We ran transition-state theory on rev-vdW-DF2//r²SCAN+rVV10 (no better than guessing on published processes) on the initial uptake of bis(ethylcyclopentadienyl)ruthenium after the inhibitor acetic acid (100 Pa; a full layer wherever it stays) on Cu2O(100) (native Cu oxide model, 5.6 bridging OH/nm²) vs. methylated a-SiO2 (SiOCH model, 2.8 Si-CH3/nm² and 1.4 OH/nm²) (precursor at 10 Pa) (remark: this method missed its lab check on sticking probabilities; first steps on ideal surfaces, not a film's selectivity; one patch of a glass that a learned potential made; the limits are for a further step that takes 1 s or no time; the slab may have a lower form; this approach missed its lab check on selectivity; uptake on oxidised Cu is rough) and found that its lower limit of log10(uptake rate on oxidized Cu / uptake rate on SiOCH) at 150 °C is -10.8, its lower limit of log10(uptake rate on oxidized Cu / uptake rate on SiOCH) at 250 °C is -12.2, its lower limit of log10(uptake rate on oxidized Cu / uptake rate on SiOCH) at 350 °C is -13.1, its log10(rox-Cu/r_SiOCH) upper bound (150 °C) is -5.2, its log10(rox-Cu/r_SiOCH) upper bound (250 °C) is -5.1 and its log10(rox-Cu/r_SiOCH) upper bound (350 °C) is -4.9.